Q: What does GGA-PBEsol give for Ni4ZnAl (C2/m)?
A: The density of electronic states g(E) within roughly 0.2 eV on either side of the Fermi level is 0.797 states/eV per atom, the VRH shear modulus G is 67.59 GPa, the VRH Young's modulus is 181.2 GPa, the Poisson's ratio νH in the Hill approximation is 0.340, the polycrystalline longitudinal sound velocity is 5.871 km/s and the transverse elastic wave velocity in the polycrystal is 2.888 km/s.